gaseous RuI2(CO)4, name: tetracarbonyldiiodoruthenium / binary-encounter-Bethe (BEB) theory on G0W0 levels//ωB97X-D3(BJ) (remark: not checked against measurements) / Maxwellian electron-impact ionization rate coefficient at Te = 2 eV 1.6e-15 m³/s / Maxwellian electron-impact ionization rate coefficient at Te = 3 eV 1e-14 m³/s / Maxwellian electron-impact ionization rate coefficient at Te = 5 eV 5.2e-14 m³/s / Maxwellian electron-impact ionization rate coefficient at Te = 10 eV 2.2e-13 m³/s